- RbBF<sub>4</sub> (Pnma, #62): r²SCAN average electron effective mass 0.58 m_e
- barium tin sulfide (Ba<sub>2</sub>SnS<sub>4</sub>) (Ama2, #40): r²SCAN+rVV10 average electron effective mass 0.77 m_e
- Sr(VO)2(PO4)2·4H2O (Cc): r²SCAN+U average electron effective mass 11.00 m_e
- ZnB2H8 (I4_122): r²SCAN average electron effective mass 0.65 m_e